Calculated properties

Within PBEsol+DMFT at 600 K, NaMnCl3 in R-3 (double counting: following, kelvin: 600) is found to have a mean lasting moment of the Mn atoms by DMFT of 4.9 μB.
rock-salt MnS (double counting: fixed, kelvin: 600) was studied in PBEsol+DMFT at 600 K with a fixed double counting, where its mean lasting moment of the Mn atoms by DMFT equals 4.5 μB.